Computed values

the reaction Ru(acac)2(CO)2(g) + 19/3 O3(g) → Ru(s) + 6 CO2(g) + 6 CO(g) + 7 H2O(g), acac: acetylacetonate; ωB97M-V with measured sublimation enthalpies (remark: this method missed its lab check); enthalpy of reaction at 298 K: -48.74 eV
reaction MoH2Cp2(g) + 2 CH3CH(CH3)OH(g) → Mo(s) + 2 cyclo[CH2CH2CH2CHCH](g) + 2 CH3C(CH3)O(g); ωB97M-V with measured sublimation enthalpies (remark: this method missed its lab check); enthalpy of reaction at 298 K: -1.35 eV
the reaction Ir(CH2CHCHCH2)Cp(g) + 9 (CH3)2NNH2(g) → Ir(s) + 9 CH3NCH2(g) + 9 HCN(g) + 29/2 H2(g); CCSD(T) with measured sublimation enthalpies; enthalpy of reaction at 298 K: 9.40 eV
reaction Rh(Me-amd)(CO)2(g) + 5/4 O2(g) → Rh(s) + 2 HCN(g) + 3 CO(g) + CH4(g) + 3/2 H2O(g), Me-amd: N,N'-dimethylacetamidinate; ωB97M-V with measured sublimation enthalpies (remark: this method missed its lab check); enthalpy of reaction at 298 K: -3.04 eV
reaction MoH2Cp2(g) + 4 SiH3Cl(g) → MoSi2(s) + CpH(g) + 2 SiCl2(g) + 5/2 C2H2(g) + 13/2 H2(g); ωB97M(2) with measured sublimation enthalpies and rev-vdW-DF2's formation energy of the solid (remark: the same calculation in ωB97M-V missed its lab check); enthalpy of reaction at 298 K: 6.07 eV
reaction 2 Ni(Me-amd)2(g) + SiH2Cl2(g) → Ni2Si(s) + 3 HMe-amd(g) + CH3NCCH2(g) + HCN(g) + 2 HCl(g), HMe-amd: N,N'-dimethylacetamidine, Me-amd: N,N'-dimethylacetamidinate; ωB97M(2) with measured sublimation enthalpies and rev-vdW-DF2's formation energy of the solid (remark: the same calculation in ωB97M-V missed its lab check); enthalpy of reaction at 298 K: 1.84 eV
overall reaction Co(CO)4(g) + (2/3) Si3H8(g) = CoSi2(s) + 4 CO(g) + (8/3) H2(g); ωB97M(2) with measured sublimation enthalpies and rev-vdW-DF2's formation energy of the solid (remark: the same calculation in ωB97M-V missed its lab check); enthalpy of reaction at 298 K: 0.95 eV
reaction NiCp2(g) + 1/3 Si3H8(g) → NiSi(s) + 2 CpH(g) + 1/3 H2(g); ωB97M(2) with measured sublimation enthalpies and rev-vdW-DF2's formation energy of the solid (remark: the same calculation in ωB97M-V missed its lab check); enthalpy of reaction at 298 K: -1.14 eV
reaction 3 Ir(C2H4)2Cp(g) + 1/2 Si2Cl6(g) + 3 H2(g) → Ir3Si(s) + 3 CpH(g) + 6 C2H4(g) + 3 HCl(g); CCSD(T) with measured sublimation enthalpies and rev-vdW-DF2's formation energy of the solid; enthalpy of reaction at 298 K: 1.40 eV
gas-to-solid reaction forming one TiSi2(s) from TiCl4(g) and 8 SiH3Cl(g), with 6 SiCl2(g) and 12 H2(g) as by-products; CCSD(T) with measured sublimation enthalpies and rev-vdW-DF2's formation energy of the solid; enthalpy of reaction at 298 K: 7.79 eV
reaction 3 Al(CH3CH(CH2)CH3)3(g) + 1/2 [Cu(iPr-amd)]2(g) → CuAl2(s) + Al(CH3CH(CH2)CH3)2(iPr-amd)(g) + 7 CH3C(CH2)CH3(g) + 7/2 H2(g), iPr-amd: N,N'-diisopropylacetamidinate; ωB97M-V with measured sublimation enthalpies and rev-vdW-DF2's formation energy of the solid (remark: this method missed its lab check); enthalpy of reaction at 298 K: 2.24 eV
reaction WO2Cl2(g) + 5/3 Si3H8(g) → WSi2(s) + SiCl2(g) + 2 SiO(g) + 20/3 H2(g); ωB97M(2) with measured sublimation enthalpies and rev-vdW-DF2's formation energy of the solid (remark: the same calculation in ωB97M-V missed its lab check); enthalpy of reaction at 298 K: 1.30 eV